DFT results

r2SCAN meta-GGA gives tetragonal Au₃PO₄ in I4̄2m a DOS within ~0.2 eV of E_F of 0.277 states/eV per atom.
r2SCAN+rVV10 gives tetragonal Pb₂HfSnO₆ in P4/mmm a median photon energy of the optical transitions of 6.667 eV.
DFT-LDA predicts that SnAu in Pm-3m has a transverse acoustic velocity v_T in polycrystalline form of 0.993 km/s and a θ_D^el of 122.8 K.
HSEsol predicts that CsIF6 in R-3m has a computed energy gap of 5.16 eV.
HSE06 hybrid DFT gives tetragonal BaZnSb₂ in I4/mmm (remark: doubtful: it includes the strain energy of another functional's geometry) a formation energy of -0.73 eV/atom.
rVV10 predicts that triclinic C₂H₆N₁₀S₂ in P1̄ (-1% (001) biaxial strain) has a ΔE vs. the undeformed cell of 0.340 meV per atom and a mean in-plane stress σ_∥ (positive = tensile) of -0.496 GPa.
HSE06 hybrid DFT gives rhombohedral AgCu₃Al₃ in R3m a formation energy of -0.06 eV/atom.
HSE06+D3(BJ) gives monoclinic Zr₃Pt₂Se₁₀ in C2/m a computed energy gap of 0.98 eV.